DFT results

PET-OMat-S (machine-learned potential) gives monoclinic Pt3NiGe2Si2 (No. 6) a ΔE_f of -0.53 eV atom⁻¹.
Experiment gives SrTiO3 (Pm-3m) a formation enthalpy of -1672.4 kJ/mol (298 K). WC predicts that cubic perovskite strontium titanium trioxide has a ΔE_f of -3.43 eV atom⁻¹.
PBEsol predicts that hexagonal Ti3Fe3Sn2 (No. 187) has a ΔE_f of -0.14 eV atom⁻¹.
PBEsol gives Zn8S4Se3Te (P3m1) (remark: doubtful: it includes the strain energy of another functional's geometry) a ΔE_f of -0.67 eV atom⁻¹.
LDA gives cubic TaMnNiAl (No. 216) a ΔE_f of -0.33 eV atom⁻¹.
PBE predicts that rhombohedral FeCoO3 (No. 148) has a ΔE_f of -1.06 eV atom⁻¹.
r2SCAN predicts that Ge2SbGaTe5 (P3m1) (remark: doubtful: it includes the strain energy of another functional's geometry) has a ΔE_f of -0.07 eV atom⁻¹.
LDA predicts that Fe4C (Pm-3m) (spins ferromagnetic) has a ΔE_f of 0.07 eV atom⁻¹.